{"formula": "InGaZnO₄ in the amorphous phase", "case": "O atom (neighbours Ga at 1.89 Å (which has 5 O), Zn at 1.99 Å (4 O), Zn at 2.06 Å (4 O), Ga at 2.10 Å (5 O); 2.58 Å from the defect) at an O vacancy holding two H (charge +1; as two H on metals; the missing O was bonded to 2 In, 1 Ga and 1 Zn; nearest metals Ga at 2.1 Å, In at 2.2 Å, Zn at 2.3 Å, In at 2.5 Å and Zn at 3.2 Å)", "xc": "DFT-r2SCAN", "remark": "a learned potential made the glass; the structure isn't a minimum in HSE06; this form is never the stable one in HSE06", "site-projected s spin magnetisation (PAW sphere) [electrons]": 0.003, "spin-up minus spin-down p occupancy of the atom's PAW sphere [electrons]": 0.078}